Simulation summary

- Cu₂CdGeTe₄ (space group P1): r2SCAN DOS within ~0.4 eV of E_F 0.339 states/eV per atom, energy difference ΔE with respect to the I4̄2m ordered configuration 60.94 meV atom⁻¹
- orthorhombic tridymite (silica) (space group C222₁), +2.4% biaxial strain in the (010) plane, other dimensions held: MACE-MPA-0 (machine-learned potential) strain energy 2.992 meV atom⁻¹, avg. in-plane stress (+ = tension) 1.040 GPa
- Lu₂ScInN (space group P4/mmm), on the lattice of Y2ScInN: PBEsol K_0 82 GPa
- Hf3Rh (space group Pm-3n): PET-OMat-S (machine-learned potential) (remark: doubtful: the cell is unstable against strain in DFT) stiffness matrix element C11 162.2 GPa, stiffness matrix element C12 112.8 GPa, stiffness matrix element C44 -31.80 GPa
- calcium thioaluminate (CaAl₂S₄) (space group I422): LDA electron effective mass 0.48 mₑ
- Ca₂HfMoO₆ (space group Fm3̄m): r2SCAN ρ_calc 5.844 g/cm3, mean nearest-neighbour (NN) spacing 2.147 angstrom, lattice parameter a 8.001 angstrom, mean distance between the calcium site and the 12 closest atoms 2.829 angstrom
- CsBrF₂ (space group R3̄m): PBEsol V/N 30.8 Å^3/atom
- GaNbO4 (space group P1), P1 order with 65% unlike pairs: MACE-MPA-0 (machine-learned potential) transverse elastic wave velocity in the polycrystal 3.107 km s⁻¹, Debye temperature from elastic constants 439.4 K
- B₂S₂O₉ (space group C2), at 6 GPa: r²SCAN+D3(BJ) electron effective mass 0.65 mₑ
- V2MoGe6 (space group C222): r²SCAN+D3(BJ) V/N 14.4 Å^3/atom
- La₂Co₂Ge (space group R3̄m): rev-vdW-DF2 (remark: doubtful: it includes the strain energy of another functional's geometry) ΔE_f -0.31 eV/atom
- PtCo₄Ni (space group P3m1): LDA ΔE_f 0.06 eV/atom